Pd$_{3}$AuSn$_{2}$Sb$_{6}$ (space group No. 148) | HSE06 | density of states N(E) averaged over approximately E$_{F}$ ± 0.4 eV: 0.384 states/eV per atom